DFT results

formula, symmetry, theory, remark, formation energy [eV atom⁻¹]
Au1 Ni2 Ti2, P4/mbm, r2SCAN, doubtful: it includes the strain energy of another functional's geometry, -0.5